Calculated properties

Formula & Space group & System & Functional & Remark & VBM depth below vacuum [eV] \\
\hline
KYO₂ & No. 194 & (11-20) surface, 3.4 Å film & HSE06 hybrid DFT & - & 4.81 \\
BaTlAs & No. 156 & (11-20) surface, 9.2 Å film & r2SCAN meta-GGA & - & 3.51 \\
Mg₂ZnTe₃ & No. 9 & (010) surface, 13.4 Å film & MVS & - & 6.30 \\
SnHg₃S₄ & No. 121 & (100) surface, 15.0 Å film & r2SCAN meta-GGA & - & 4.90 \\
In₂Al₂AsSb₃ & No. 1 & (010) surface, 8.8 Å film & GGA-PBEsol & - & 4.79 \\
GaAl₂N₃ & No. 12 & (100) surface, 12.3 Å film & HSEsol & - & 5.33 \\
CaCO₃ & No. 2 & (001) surface, 6.2 Å film & r2SCAN+rVV10 & doubtful & 6.22 \\
ScI₃ & No. 148 & two-dimensional structure, 2 layers & rVV10 & - & 6.21 \\
CdHg₃ZnSe₅ & No. 44 & (010) surface, 8.5 Å film & HSE06 hybrid DFT & - & 5.93 \\
SrS2O6 & - & Cl substituting for S in a sheet, 25% Cl & r2SCAN meta-GGA & doubtful & 6.91 \\
Na₂CdTiO₄ & No. 82 & (100) surface, 12.7 Å film & r2SCAN+D3(BJ)-ATM & - & 6.09 \\
ullmannite-type IrSbSe & - & (001) surface, 12.4 Å film & TASK & - & 4.89 \\
AgSbS2 & Pnma & (100) surface, 15.4 Å film & optPBE-vdW & - & 5.70 \\
Ge8S3Se3Te2 & Cm & sheet, 2 layers & rVV10 & doubtful & 4.53 \\
LiCaAs & Pnma & (001) surface, 3.9 Å film & HISS & - & 3.16 \\
orthorhombic BeSiN2 & Pna21 & (100) surface, 12.4 Å film & WC & - & 5.64 \\